Calculated properties

We ran DFT-r2SCAN on Sc6ZnP2 (space group P-62m) and found that its colour CIELAB (L*) is 73, its colour CIELAB (a*) is 4, its colour CIELAB (b*) is 13 and its colour CIELAB (C*) is 14.
When monoclinic Mg2NiWO6 (magnesium nickel tungsten oxide) (space group P21/c, #14) is calculated with r²SCAN+U, the elastic constant (C46) is -1.3 GPa.
We ran DFT-r2SCAN on monoclinic La8Ga2Bi intermetallic (space group C2/m, #12) and found that its resistivity times mean free path along worst axis is 33.7 ×10⁻¹⁶ Ω m².
We ran DFT-r2SCAN on orthorhombic PuRhPdAu intermetallic (space group Pmmm, #47) and found that its calculated band gap with spin-orbit coupling is 0.00 eV.
When tetragonal Sc2InSn3 intermetallic (space group I41/amd, #141) is calculated with DFT-r2SCAN, the reflectance (450 nm) is 57 %, the reflectance (550 nm) is 59 %, the reflectance (633 nm) is 59 % and the reflectance (650 nm) is 60 %.
We ran r²SCAN+U on cubic SrCu3Zr4O12 (strontium copper zirconium oxide) (space group Im-3, #204) and found that its nearest neighbours (Cu–O) is 1.99 Å, its nearest neighbours (Zr–O) is 2.10 Å and its nearest neighbours (Sr–O) is 2.75 Å.
When YAgGa (space group P-6m2) is calculated with DFT-r2SCAN, the field gradient Vzz (Ag) is 15.8 ×10²¹ V/m², the field gradient's asymmetry (Ag) is 0.00, the field gradient Vzz (Ga) is 7.96 ×10²¹ V/m², the field gradient's asymmetry (Ga) is 0.00, the quadrupole coupling size (Ga) is 32.9 MHz and the highest NQR line (Ga) is 16.5 MHz.
In experiments on NiCO3 (R-3c), the Néel temperature is 25 K. We ran r²SCAN+U on orthorhombic NiCO3 (space group Pnma, #62) and found that its Neel temperature is 40 K, its mean field temperature is 72 K, its Curie Weiss temperature is -67 K, its magnon bandwidth is 19 meV, its fastest magnon speed is 10 km/s and its slowest magnon speed is 3.2 km/s.
We ran DFT-r2SCAN on tetragonal La2Pd4AgAl3 intermetallic (space group P-4m2, #115) and found that its field gradient Vzz (La) is -4.94 ×10²¹ V/m², its field gradient's asymmetry (La) is 0.67, its quadrupole coupling size (La) is 24.6 MHz, its highest NQR line (La) is 5.02 MHz, its field gradient Vzz (Ag) is 4.14 ×10²¹ V/m² and its field gradient's asymmetry (Ag) is 0.00.
When Y3Ni2Si2 (space group Immm) is calculated with DFT-r2SCAN, the formation energy is -0.73 eV/atom.
We ran r²SCAN+rVV10 on Y6Au2TeSe3 (space group C2/m) and found that its wavelength (dip in reflectance) is 400 nm and its reflectance (dip in reflectance) is 21 %.
When monoclinic V3Ni7 intermetallic (space group C2/m, #12) is calculated with DFT-r2SCAN, the magnetic moment is 0.30 μB/atom.
We ran DFT-r2SCAN on tetragonal Ba2CoPtN (barium cobalt platinum nitride) (space group P4/mmm, #123) and found that its unscreened plasma energy of free electrons is 1.52 eV, its least unscreened plasma energy over polarisations is 1.22 eV, its lowest plasmon is 9.11 eV, its sunlight absorbed by an opaque piece is 58 %, its daylight through a 10 nm film is 30 % and its width of hyperbolic range is 0.00 eV.
We ran DFT-r2SCAN on CeRhAl4Si2 (space group P4/mmm) and found that its volume is 17.8 Å³/atom.
When tetragonal Fe5Co intermetallic (space group P4/mmm, #123) is calculated with DFT-r2SCAN, the plasma frequency is 6.24 eV, the rms Fermi velocity is 5.66 ×10⁵ m/s, the resistivity times mean free path is 9.11 ×10⁻¹⁶ Ω m², the lowest plasma frequency is 6.09 eV, the highest plasma frequency is 6.32 eV and the resistivity times mean free path along best axis is 8.25 ×10⁻¹⁶ Ω m².
We ran r²SCAN+U shifted to the HSE06 gap on monoclinic Ag2MnFe2(PO4)3 (space group C2/c, #15) and found that its calculated onset above band gap is 0.00 eV, its onset of direct absorption at 10 per μm is 1.12 eV, its direct absorption at 589 nm is 0.40 per μm and its efficiency of an ideal solar cell 0.5 μm thick by direct absorption is 18.1 %.